Simulation summary

At the PBEsol ΔSCF on r2SCAN+rVV10 geometries level, a surface Ti atom (bonded to 5 N, and to N of the adsorbate; level with the adsorbate-free surface's top heavy atom) beside intact adsorbed Sn(NMe2)4 on clean (100) surface of TiN (areal coverage of 0.86 per square nanometer) (remark: its lab check passed, but had no case like this; its calibration, in a metal, may not carry over; at best metastable, as a reacted form is lower) shows an EB(Ti 2p3/2) (EF = 0, calibrated to one experimental line) of 454.93 eV.